## (110)-oriented PdAu surface [Pm-3m], 9.1 Å thick film
DFT (LDA) results
remark: doubtful: it includes the strain energy of another functional's geometry
γ_surf: 1.83 J/m²

## HfTi2N3 [Immm], P substituting for N (site 2 of 2), 6.67% P
rev-vdW-DF2 results
electronic DOS in a window of about ±0.4 eV centered on the Fermi energy: 0.433 states/eV per atom

## (11-20)-oriented δ-tungsten mononitride surface [P-6m2], 10.0 Å thick film
DFT (LDA) results
electronic DOS in a window of about ±0.2 eV centered on the Fermi energy: 0.481 states/eV per atom

## (001)-oriented Mg2ZnO3 surface [I4/mmm], 19.0 Å thick film
DFT-PBE results
remark: doubtful: it includes the strain energy of another functional's geometry
γ_surf: 0.80 J/m²

## (010)-oriented titania-II surface, 11.2 Å thick film
DFT-PBEsol results
calculated smallest direct gap: 2.632 eV
expt.: bulk TiO2 (anatase, I41/amd): smallest direct gap = 3.5 eV

## (111)-oriented antifluorite dilithium selenide surface [Fm-3m], 13.7 Å thick film
SCAN results
electron affinity χ: 1.02 eV

## CdO (cadmium(II) oxide) [F-43m], (110) surface, 9.1 Å thick film
DFT-PBEsol results
E_vac − E_VBM: 5.72 eV

## SnNb2S6 [C2/m], 2D sheet, layer count 2
DFT (LDA) results
work function: 5.95 eV

## cubic barium tin oxide
DFT-HSE06 results
calculated widest band gap in the vicinity of the Fermi level: 2.598 eV
calculated energy gap between occupied and unoccupied states: 2.598 eV
expt.: band gap = 3.0 eV (perovskite, approximate)

## Al2GaB3N3P3 [P31m], (10-10) surface, 9.6 Å film
DFT-PBE results
electron affinity χ: 3.53 eV

## ordered SnTe0.25S0.75 [Pm-3m]
PBE0 results
remark: doubtful: it includes the strain energy of another functional's geometry
ΔE_mix vs. Fm-3m SnTe and Fm-3m SnS: 36.93 meV/atom

## KNaGa2Te4 [I422]
DFT-PBEsol results
density ρ: 5.038 g/cc
average nearest-neighbour interatomic distance: 2.844 Å
lattice parameter along the a axis: 8.284 Å
c-axis lattice parameter: 6.839 Å
mean nearest-neighbour (NN) distance of gallium for a coordination number of 4: 2.652 Å

## CuInPI [R3m]
DFT (LDA) results
volume per atom: 25.4 A^3/atom

## Sr2TiNbO6 [I4/m], La substituting for Sr, 1 in 6
MACE-MPA-0 (machine-learned potential) results
ΔE_sub: -0.21 eV

## CuAl7 [C2/m], neutral Cu_Al (site 2 of 4), 32 atoms per supercell
DFT-PBEsol results
avg. 1NN radial relaxation around the defect (+ outward, − inward): -0.040 Å
maximum host-atom displacement: 0.106 Å

## (100)-oriented LaCoSi surface [P4/nmm], 8.0 Å thick film
DFT-PBEsol results
average nearest-neighbour interatomic distance: 2.437 Å
height difference between the highest and lowest nuclei in the film: 6.333 Å
minimum interatomic distance: 2.249 Å